DFT results

With DFT-r2SCAN, we obtain for cubic Sc$_3$FeSn (Pm$\bar{3}$m) a ΔE$_f$ of -0.1 eV/atom.

Calculations on Cs2CeI6 (P-3m1) with r2SCAN+rVV10 yield a computed minimum direct band gap of 0.987 eV.

With DFT-PBEsol, we obtain for rhombohedral AuAlSe$_2$ (R3m) a volume of 25 Å³/atom.

With PET-OMat-S (machine-learned potential), we obtain for orthorhombic TiTa$_2$NiSi$_4$ (Pmm2) (under an applied pressure of 6 GPa) (remark: doubtful: it relaxed to a cell whose proportions differ from the given one's by over 8%) a volume of 14 Å³/atom.

With DFT-PBEsol, we obtain for orthorhombic CePtIn$_2$ (Cmcm) a spin polarization ratio near the Fermi energy of 73.94 % and a largest local spin magnetic moment μ$_{spin}$ of 0.550 μB.

With DFT-PBEsol, we obtain for tetragonal WFe$_2$Ni$_5$ (I4/mmm) an average DOS within approximately ±0.2 eV of the Fermi level of 0.918 states/eV per atom, a spin polarization ratio near the Fermi energy of -67.43 %, a modulus of rigidity (Hill average) of 107.9 GPa, a Hill Young's modulus E$_H$ of 281.3 GPa, an elastic stiffness constant C$_{11}$ of 405.0 GPa and an elastic stiffness constant C$_{12}$ of 117.5 GPa.

Calculations on Nb2AsP (Cm) (+3% uniaxial strain along [001]) with SevenNet-0 (machine-learned potential) yield an energy relative to the unstrained structure of 7.041 meV/atom and a uniaxial stress (tension positive) of 4.341 GPa.

With CHGNet 0.3.0 (machine-learned potential), we obtain for BaLaNiBiO6 (Cm) (remark: without LO-TO splitting) a maximum zone-center phonon frequency (no LO-TO splitting) of 527 cm^-1.